DFT results

| Formula | Space group | Functional | r2SCAN Rashba coefficient α_R at the CBM [eV Å] | Uniaxial spin fraction at the CB edge (r2SCAN) [%] | r²SCAN-calculated overall uniaxial share of spin polarisation at the conduction band edge [%] | Valley splitting energy at the top of the valence band with the r2SCAN meta-GGA [meV] |
|---|---|---|---|---|---|---|
| Al(SeH)Se | Pm, #6 | r2SCAN with spin-orbit coupling | 0.15 | 96 | 96 | 0.000 |